Calculated properties

chalcopyrite-type BeSiP$_{2}$ was studied in DD-RSH-CAM, where its calculated difference between the lowest direct and fundamental band gaps (E$_{dir}$ − E$_{g}$) in DD-RSH-CAM equals 0.00 eV.

Within PBEsol, BaGeN$_{2}$ in Cmce, #64 is found to have a crystal density of 6.08 g/cm3 and a signed distance to the hull of all other phases (positive above) of -65 meV/atom.

LaRuSi in P4/nmm, #129 was studied in r2SCAN, where its bulk modulus B equals 70 GPa.

Nd$_{2}$Ru$_{2}$Al$_{2}$B in I4/mmm, #139 was studied in r2SCAN (remark: 4f moments left out), where its net spin moment equals 0.15 μB per atom.

Within r2SCAN+rVV10, KErTe$_{2}$ in R$\bar{3}$m, #166 (remark: 4f levels left out) is found to have a calculated E$_{g}$ of 1.58 eV.

V$_{In}$ (q = 0) in In$_{3}$BiSe in P2$_{1}$/m, #11 (indium-rich environment) was studied in r2SCAN+rVV10, where its defect formation energy equals 0.49 eV.

Within HSE06, Rb$_{2}$Zn$_{2}$ThSe$_{3}$S$_{2}$ in Cmcm, #63 is found to have a calculated E$_{g}$ of 2.19 eV.

Within r2SCAN+rVV10, NiO$_{2}$ in Pnnm, #58 is found to have a crystal density of 5.94 g/cm3 and a cohesion energy of 4.39 eV per atom.

CdPtO3 in R-3 was studied in HSE06, where its calculated E$_{g}$ equals 2.82 eV.

Within HSE06, LiSr4BiTe3 in P4/nmm is found to have a calculated E$_{g}$ of 0.82 eV.

A single oxygen impurity atom in rock-salt HfN was studied in r2SCAN, where its N-site substitutional solution enthalpy of O equals -4.20 eV, its ΔH$_{sol}$(O on N site) at saturation equals 1.24 eV and its volume change per O atom substituting for N equals 0.7 Å^3.

Rb$_{2}$ZnSiH$_{6}$ in P6$_{3}$mc, #186 was studied in r2SCAN, where its bulk modulus B equals 7 GPa.